formula, symmetry, theory, result
ScFeGe (scandium iron germanide), Pnma, r²SCAN, "electrons per atom (filled shells, Sc 3d) 1.9; band centre from the Fermi level (filled shells, Sc 3d) -1.91 eV; electrons per atom (filled shells, Fe 3d) 6.7; band centre from the Fermi level (filled shells, Fe 3d) -2.62 eV; electrons per atom (filled shells, Ge 4s) 1.4; band centre from the Fermi level (filled shells, Ge 4s) -9.10 eV"
SmCo2Ge2, I4/mmm, r²SCAN, "electrons per atom (filled shells, Ge 4p) 3.0; band centre from the Fermi level (filled shells, Ge 4p) -3.43 eV"
As2 O8 Tl1 Y1, I-4m2, r²SCAN, "electrons per atom (filled shells, Tl 6s) 0.7; band centre from the valence band top (filled shells, Tl 6s) -5.18 eV; electrons per atom (filled shells, Tl 6p) 0.7; band centre from the valence band top (filled shells, Tl 6p) -3.31 eV; electrons per atom (filled shells, Y 4d) 1.1; band centre from the valence band top (filled shells, Y 4d) -2.61 eV"
MgTi2MnIr2Al2, P-4m2, r²SCAN, "electrons per atom (filled shells, Al 3p) 2.8; band centre from the Fermi level (filled shells, Al 3p) -3.61 eV"
LaRhAl, Pnma, r²SCAN, "electrons per atom (filled shells, La 5d) 2.2; band centre from the Fermi level (filled shells, La 5d) -2.45 eV; electrons per atom (filled shells, La 4f) 0.2; band centre from the Fermi level (filled shells, La 4f) -1.81 eV; electrons per atom (filled shells, Rh 4d) 8.4; band centre from the Fermi level (filled shells, Rh 4d) -2.51 eV"
C2H8Li2N8O8, C2/c, r2SCAN+rVV10, "electrons per atom (filled shells, H 1s) 0.4; band centre from the valence band top (filled shells, H 1s) -7.44 eV"
Sb1 Se4 Si1 Tl1, P2_1/m, r2SCAN+rVV10, "electrons per atom (filled shells, Si 3p) 2.3; electrons per atom (filled shells, Se 4p) 4.5; band centre from the valence band top (filled shells, Se 4p) -2.29 eV"
intermetallic LaNb2Ga4, I4/mmm, r²SCAN, "electrons per atom (filled shells, Ga 4s) 1.0; band centre from the Fermi level (filled shells, Ga 4s) -6.59 eV; electrons per atom (filled shells, Ga 4p) 2.1; band centre from the Fermi level (filled shells, Ga 4p) -2.87 eV"